{"formula": "monoclinic RbAlP", "sg": "#12", "xc": "DFT-PBEsol", "hole conductivity effective mass (directional harmonic mean) [m₀]": 0.468}
{"formula": "In2As2TeSSe4", "sg": "P3m1", "case": "1 + 1 superlattice", "xc": "DFT-HSE06", "computed bandgap energy [eV]": 0.62}
{"formula": "tetragonal CuIrAl4", "sg": "#123", "case": "(1,1) superlattice", "xc": "RPA@r2SCAN", "formation enthalpy [eV per atom]": -0.44}
{"formula": "Au3GaSe4", "sg": "I-42m", "xc": "DFT-HSE06", "remark": "doubtful: it includes the strain energy of another functional's geometry", "formation enthalpy [eV per atom]": -0.11}
{"formula": "Ni2BC", "sg": "Amm2", "case": "3 + 3 superlattice", "xc": "PET-OMat-S (machine-learned potential)", "volume per atom [Å³/atom]": 8.2}
{"formula": "YScTa2Ir4Sb4", "sg": "Pm", "case": "1 + 1 superlattice", "xc": "DFT-r2SCAN", "average nearest-neighbor distance around Y (CN = 10) [Å]": 3.037, "average nearest-neighbor distance around Sc (CN = 10) [Å]": 3.000}
{"formula": "Ag4Si2TeSSe4", "sg": "Cm", "case": "1 + 1 superlattice", "xc": "B3PW91", "onset energy of strong light absorption (abs. coeff. 10/μm) [eV]": 2.951, "589 nm reflectivity [%]": 23.12, "real refractive index (589 nm)": 2.852, "extinction coefficient κ (λ = 589 nm)": 0.000, "real refractive index (193 nm)": 2.191, "extinction coefficient κ (λ = 193 nm)": 1.686}
{"formula": "monoclinic MnFeCo2Si2", "sg": "#14", "case": "(2,2) superlattice", "xc": "optPBE-vdW", "computed bandgap energy [eV]": 0.00}
{"formula": "hexagonal AlTe", "sg": "#194", "xc": "WC", "DOS near E_F (about ±0.4 eV) [states/eV per atom]": 0.337}
{"formula": "trigonal Cs2MoI3Br3", "sg": "#164", "case": "(2,2) superlattice", "xc": "PET-OMat-S (machine-learned potential)", "bulk modulus B_0 [GPa]": 5}
{"formula": "orthorhombic SrNiRuSiGe", "sg": "#44", "case": "(1,1) superlattice", "xc": "DFT-r2SCAN", "average nearest-neighbor distance around Si (CN = 4) [Å]": 2.321}
{"formula": "tetragonal RhIn2", "sg": "#123", "xc": "DFT (LDA)", "remark": "doubtful: it includes the strain energy of another functional's geometry", "formation enthalpy [eV per atom]": -0.33}